Calculated properties

[r2SCAN-D4/SMD//B3LYP-D4] the aqueous reaction CH3C(O)OOH + SiH2F(GeH3) → CH3COOH + SiHF(OH)(GeH3), undissociated molecules at 1 mol/L in pure water, no explicit solvent (remark: checked against only a few measurements): Gibbs free energy of reaction at 25 °C = -430.6 kJ mol⁻¹
[ωB97M-V/C-PCM//B3LYP-D4] formation of GeF3(GeH3) and GeH4 from HF and GeF2(GeH3)2 in aqueous solution, purely implicit solvation in pure water, undissociated molecules at 1 M (remark: checked against only a few measurements): Gibbs free energy of reaction at 25 °C = -40.9 kJ mol⁻¹
[PBE0-D3(BJ)/SMD//B3LYP-D4] aqueous reaction H2O + [GeF6]²⁻ → HF + [GeF5(OH)]²⁻, purely implicit solvation in pure water, undissociated molecules at 1 M (remark: checked against only a few measurements; the continuum hydrates HF too weakly; continuum solvation is poor at so high a charge): Gibbs free energy of reaction at 25 °C = 54.1 kJ mol⁻¹
[r2SCAN-D4/SMD//B3LYP-D4] formation of SiH3F and GeH4 from HF and SiH3(GeH3) in aqueous solution, purely implicit solvation in pure water, undissociated molecules at 1 M (remark: checked against only a few measurements; the continuum hydrates HF too weakly): Gibbs free energy of reaction at 25 °C = -96.2 kJ mol⁻¹
[DLPNO-CCSD(T)/CBS//B3LYP-D4 plus ωB97M-V/SMD solvation] formation of GeF2(SiH3)2 and SiH4 from HF and GeF(SiH3)3 in aqueous solution, purely implicit solvation in pure water, undissociated molecules at 1 M (remark: checked against only a few measurements; the continuum hydrates HF too weakly): Gibbs free energy of reaction at 25 °C = -42.5 kJ mol⁻¹
[LC-ωPBE-D3(BJ)/SMD//B3LYP-D4] aqueous reaction H3PO4 + In(OH)2(NHIn(OH)2(H2O))(H2O) → P(O)(OH)2(OIn(OH)2(H2O)) + In(OH)2(NH2)(H2O), purely implicit solvation in pure water, undissociated molecules at 1 M (remark: checked against only a few measurements): Gibbs free energy of reaction at 25 °C = -50.5 kJ mol⁻¹
[DLPNO-CCSD(T)/CBS//B3LYP-D4 plus ωB97M-V/SMD solvation] aqueous process that converts H2O + Y(OH)2(OYCl2(H2O))(H2O) to YCl2(OH)(H2O) + Y(OH)3(H2O), purely implicit solvation in pure water, undissociated molecules at 1 M (remark: checked against only a few measurements): Gibbs free energy of reaction at 25 °C = 40.5 kJ mol⁻¹
[DLPNO-CCSD(T)/CBS//B3LYP-D4 plus ωB97M-V/SMD solvation] formation of Si(OH)2(NH2)(GeH3) and GeH4 from NH3 and Si(OH)2(GeH3)2 in aqueous solution, purely implicit solvation in pure water, undissociated molecules at 1 M (remark: checked against only a few measurements): Gibbs free energy of reaction at 25 °C = -60.5 kJ mol⁻¹
[DLPNO-CCSD(T)/CBS//B3LYP-D4 plus ωB97M-V/SMD solvation] the aqueous reaction H2O + Si(OH)(OSiH3)2(NHSiH3) → SiH3(OH) + Si(OH)2(OSiH3)(NHSiH3), undissociated molecules at 1 mol/L in pure water, no explicit solvent (remark: checked against only a few measurements): Gibbs free energy of reaction at 25 °C = 6.0 kJ mol⁻¹
[ωB97M-V/C-PCM//B3LYP-D4] formation of CH3COOH and Ge(OH)(GeH3)2(SiH3) from CH3C(O)OOH and GeH(GeH3)2(SiH3) in aqueous solution, purely implicit solvation in pure water, undissociated molecules at 1 M (remark: checked against only a few measurements): Gibbs free energy of reaction at 25 °C = -339.6 kJ mol⁻¹
[r2SCAN-D4/SMD//B3LYP-D4] process H2O + Ti(OH)3(OHf(OH)3) → Hf(OH)4 + Ti(OH)4 in the aqueous phase, purely implicit solvation in pure water, undissociated molecules at 1 M (remark: checked against only a few measurements): Gibbs free energy of reaction at 25 °C = 15.8 kJ mol⁻¹
[ωB97M-V/C-PCM//B3LYP-D4] formation of SiH3(NH2) and SiF(NH2)(NHSiH3)2 from SiF(NHSiH3)3 and NH3 in aqueous solution, purely implicit solvation in pure water, undissociated molecules at 1 M (remark: checked against only a few measurements): Gibbs free energy of reaction at 25 °C = 8.8 kJ mol⁻¹